Computed values

| Crystal | Symmetry | Functional | Result |
|---|---|---|---|
| monoclinic UCa2Tl3Te6 | C2/m | r2SCAN+rVV10 | field gradient Vzz (Ca) -0.25 ×10²¹ V/m²; field gradient's asymmetry (Ca) 0.80; quadrupole coupling size (Ca) 0.251 MHz; highest NQR line (Ca) 0.050 MHz |
| monoclinic AlZnHf4 | C2/m | r²SCAN | nearest neighbours (Hf–Zn) 2.88 Å; nearest neighbours (Hf–Al) 2.93 Å |
| trigonal RhLiCs2I6 | P-3m1 | r2SCAN+rVV10 | electron mass (in the ab plane) 0.66 m_e; electron mass (along c) 14 m_e |
| D019 SnFe3 | - | r²SCAN | sizes of spin moments (with spin-orbit coupling, Fe) 2.78 μB; net spin moment (with spin-orbit coupling) 8.02 μB per formula unit |
| UN | R-3m | r²SCAN | wavelength (dip in reflectance) 670 nm; reflectance (dip in reflectance) 44 % |
| rhombohedral Ag6PF12 | R-3 | r²SCAN | calculated band gap 0.00 eV |
| CoSc2TiO6 | R3 | r2SCAN+U | energy of formation -3.20 eV per atom |
| monoclinic ZrInCuSe3 | P2_1/m | r²SCAN | electrons per atom (filled shells, Cu 3d) 9.7; band centre from the valence band top (filled shells, Cu 3d) -2.63 eV; electrons per atom (filled shells, In 5s) 1.8; band centre from the valence band top (filled shells, In 5s) -3.59 eV; electrons per atom (filled shells, In 5p) 1.0; electrons per atom (filled shells, Zr 4d) 2.7 |